| compound | symmetry | system | functional | remark | result |
|---|---|---|---|---|---|
| tetragonal V3S (vanadium sulfide) | P42/nbc | dilute Cu solute | r2SCAN | it replaces S | solution energy at the solubility limit 0.22 eV; solute misfit volume 3.4 Å³ per solute atom |
| Heusler Co2MnSi | Fm-3m | dilute Zr solute | r2SCAN | it replaces Mn | solution energy at the solubility limit 1.04 eV; solute misfit volume 9.9 Å³ per solute atom; magnetic moment of the solute atom -0.2 Bohr magnetons |
| RuO2 | P42/mnm | dilute Ba solute on Ru's site | r2SCAN | - | solution energy at the solubility limit 3.86 eV; solute misfit volume 20.4 Å³ per solute atom |
| L21 Co2FeAl | - | dilute Ba solute | r2SCAN | it replaces Al | solution energy at the solubility limit 5.80 eV; solute misfit volume 19.3 Å³ per solute atom |
| fluorite-type PtSn2 | Fm-3m | dilute W solute | r2SCAN | it replaces Pt | solution energy at the solubility limit 1.62 eV; solute misfit volume -4.8 Å³ per solute atom; binding energy E_b of the most strongly bound adjacent solute–vacancy pair -0.64 eV |
| AlB2-type TiB2 | P6/mmm | dilute Al solute | r2SCAN | it replaces Ti | solution energy at the solubility limit 0.28 eV; solute misfit volume -0.7 Å³ per solute atom; binding energy E_b of the most strongly bound adjacent solute–vacancy pair 0.10 eV |
| tetragonal intermetallic BaAg2Sn2 | I4/mmm | dilute Cu solute | r2SCAN | it replaces Ag | solution energy at the solubility limit 0.21 eV; solute misfit volume -8.0 Å³ per solute atom |
| osbornite (titanium nitride) | - | dilute Mo solute | r2SCAN | it replaces Ti | solution energy at the solubility limit 0.42 eV; solute misfit volume 1.1 Å³ per solute atom |
| tetragonal TiTaN2 (titanium tantalum nitride) | P4/mmm | dilute Rh solute | r2SCAN | it replaces Ta | solution energy at the solubility limit 2.04 eV; solute misfit volume 1.5 Å³ per solute atom; magnetic moment of the solute atom 1.3 Bohr magnetons |
| cubic intermetallic Li15Pd4 | I-43d | dilute Si solute | r2SCAN | it replaces Pd | solution energy at the solubility limit 0.44 eV; solute misfit volume 0.7 Å³ per solute atom |
| CoPd | Cmcm | dilute Ca solute | r2SCAN | it replaces Co | solution energy at the solubility limit 2.18 eV; solute misfit volume 13.1 Å³ per solute atom |
| Sb4Te3 | R-3m | dilute S solute | r2SCAN+rVV10 | it replaces Te | solution energy at the solubility limit 0.30 eV; solute misfit volume -8.8 Å³ per solute atom |
| rhombohedral Ba4Rh3NbO12 (barium rhodium niobium oxide) | R-3m | dilute Sc solute | r2SCAN | it replaces Nb | solution energy at the solubility limit -0.15 eV; solute misfit volume 2.2 Å³ per solute atom |
| Ni2Ge | Pnma | dilute Y solute | r2SCAN | it replaces Ge | solution energy at the solubility limit 2.75 eV; solute misfit volume 12.3 Å³ per solute atom |
| Pt2Sn3 | P63/mmc | dilute Al solute | r2SCAN | it replaces Sn | solution energy at the solubility limit 0.18 eV; solute misfit volume -8.5 Å³ per solute atom |
| ε-hafnium dihydride | I4/mmm | dilute Si solute | r2SCAN | it replaces Hf | solution energy at the solubility limit 5.72 eV; solute misfit volume 5.8 Å³ per solute atom |